DFT results

KMgPCl₆ in P312, no. 149
functional: B3PW91
calculated lowest direct bandgap: 4.523 eV

In₄S₄TeSe in Imm2, no. 44, [010], [001] shear strain component = +3%
functional: r2SCAN+D3(BJ)
calculated lowest direct bandgap: 1.983 eV

Sb₄O₂S₂TeSe in Cm, no. 8, +2% uniaxial strain parallel to [010]
functional: DD-RSH-CAM
calculated lowest direct bandgap: 1.423 eV

CaBe₂P₂ in P3̄m1, no. 164
functional: HSE
calculated lowest direct bandgap: 2.207 eV